First-principles data

Compound; Symmetry; System; Method; Remark; Result
MgZn3Si2O8; Imm2; gold incorporated on the magnesium sublattice, 1 out of 4; DFT (PBEsol); -; substitutional energy 7.45 eV
Ru6CoAg; P4/mmm; neutral vacant cobalt site, 32-site supercell, all Δμ = 0 relative to the elemental phases; MACE-MPA-0 (machine-learned potential); -; formation energy E_f 2.54 eV
Nb3V2N5; Cm; -; rSCAN; doubtful: it includes the strain energy of another functional's geometry; E_f -1.25 eV/atom
Mn4Ir7Ge6; Im-3m; silver incorporated on the iridium sublattice (6-fold site), 1 out of 14; PBEsol+DMFT; not the ground state; "long-time d-shell moment in the paramagnet (maximum over sites) 3.874 μB; largest instantaneous d-shell magnetic moment 3.980 μB"
NbPd2(010); Immm; t_film = 11.7 Å; HSE06 hybrid DFT; -; calculated band gap 0.00 eV
Ga6P2As3Sb; Pmm2; neutral antimony-on-phosphorus antisite defect, 24-atom host supercell; M08-SO; -; "calculated largest energy gap near the Fermi level 2.809 eV; calculated energy gap between occupied and unoccupied states 2.809 eV"
ordered Cd0.75Zn0.25S; Cc; neutral hydrogen interstitial, 32-atom host supercell; r2SCAN meta-GGA; -; "calculated largest energy gap near the Fermi level 1.652 eV; calculated energy gap between occupied and unoccupied states 0.000 eV"
PdCuZnAl(110); P4mm; t_film = 6.4 Å; MACE-MPA-0 (machine-learned potential); -; E_surf 1.06 J/m^2
ScAg2In4; P4/mmm; gallium incorporated on the indium sublattice, 1 out of 16; r2SCAN meta-GGA; -; N(E) within ~0.4 eV of EF 0.344 states/eV per atom
Pd8Au2Te(100); C2/m; t_film = 20.6 Å; r2SCAN meta-GGA; -; N(E) within ~0.2 eV of EF 0.693 states/eV per atom
Rh7In3; C2/m; -; PET-OMat-S (machine-learned potential); -; B0 173 GPa
Ti3TaRu4(110); P4/mmm; t_film = 6.5 Å; PET-MAD-S 1.6 (machine-learned potential); -; E_surf 2.72 J/m^2
SnIn2GeP4; Fmm2; neutral Ge vacancy, 32-atom cell, from the pure elements; r2SCAN+D3(BJ)-ATM; doubtful; formation energy E_f 0.97 eV
Ag2SnSe3; Cmc21; (010) surface, 7.3 Å film; DFT-LDA; -; valence band maximum below the vacuum level 5.58 eV
NpOSe(100); P4/nmm; t_film = 5.7 Å; SOGGA; -; largest atomic spin magnetic moment 3.345 μB
Ni2Co8Pt; C2/m; -; HISS; -; calculated band gap 0.00 eV